Calculated properties

Calculations on Y2Mn2Ge2C in C2/m with r2SCAN meta-GGA yield a Fermi-level DOS projected onto Y 4d orbitals (per eV per Y atom) of 0.39, a Fermi-level DOS projected onto Mn 3d orbitals (per eV per Mn atom) of 0.63, a Fermi-level DOS projected onto Ge 4s orbitals (per eV per Ge atom) of 0.015, a Fermi-level DOS projected onto Ge 4p orbitals (per eV per Ge atom) of 0.26 and a Fermi-level DOS projected onto C 2p orbitals (per eV per C atom) of 0.092.
With r2SCAN meta-GGA, we obtain for CuAgS$_{4}$ in P2/c, no. 13 a Fermi-level DOS projected onto Ag 4d orbitals (per eV per Ag atom) of 0.018, a Fermi-level DOS projected onto Cu 3d orbitals (per eV per Cu atom) of 0.042 and a Fermi-level DOS projected onto S 3p orbitals (per eV per S atom) of 0.050.
Calculations on Al$_{11}$NiTi$_{4}$ in P4mm, no. 99 with r2SCAN meta-GGA yield a Fermi-level DOS projected onto Ti 3d orbitals (per eV per Ti atom) of 0.77, a Fermi-level DOS projected onto Ni 3d orbitals (per eV per Ni atom) of 0.42 and a Fermi-level DOS projected onto Al 3p orbitals (per eV per Al atom) of 0.10.
With r2SCAN meta-GGA, we obtain for Ag$_{6}$PtPd$_{2}$ in C2/m, no. 12 a Fermi-level DOS projected onto Pd 4d orbitals (per eV per Pd atom) of 0.29, a Fermi-level DOS projected onto Pt 5d orbitals (per eV per Pt atom) of 0.25 and a Fermi-level DOS projected onto Ag 4d orbitals (per eV per Ag atom) of 0.042.
With r²SCAN+rVV10, we obtain for ZrAg$_{3}$Br$_{2}$Cl$_{6}$ in C2/m, no. 12 a Fermi-level DOS projected onto Ag 4d orbitals (per eV per Ag atom) of 0.83, a Fermi-level DOS projected onto Zr 4d orbitals (per eV per Zr atom) of 0.14, a Fermi-level DOS projected onto Br 4p orbitals (per eV per Br atom) of 1.22 and a Fermi-level DOS projected onto Cl 3p orbitals (per eV per Cl atom) of 0.23.
Calculations on TmIrSn in P-62m with r2SCAN meta-GGA yield a Fermi-level DOS projected onto Tm 5d orbitals (per eV per Tm atom) of 0.58, a Fermi-level DOS projected onto Ir 5d orbitals (per eV per Ir atom) of 0.49, a Fermi-level DOS projected onto Sn 5s orbitals (per eV per Sn atom) of 0.017 and a Fermi-level DOS projected onto Sn 5p orbitals (per eV per Sn atom) of 0.51.
Calculations on ScCeS$_{3}$ in Cmcm, no. 63 with r2SCAN meta-GGA yield a Fermi-level DOS projected onto Ce 5d orbitals (per eV per Ce atom) of 0.011, a Fermi-level DOS projected onto Ce 4f orbitals (per eV per Ce atom) of 0.43, a Fermi-level DOS projected onto Sc 3d orbitals (per eV per Sc atom) of 0.014 and a Fermi-level DOS projected onto S 3p orbitals (per eV per S atom) of 0.003.
With r2SCAN meta-GGA, we obtain for Zn$_{2}$Pd$_{2}$ZrMg in P$\bar{3}$m1, no. 164 a Fermi-level DOS projected onto Zr 4d orbitals (per eV per Zr atom) of 1.76, a Fermi-level DOS projected onto Pd 4d orbitals (per eV per Pd atom) of 0.25 and a Fermi-level DOS projected onto Zn 3d orbitals (per eV per Zn atom) of 0.011.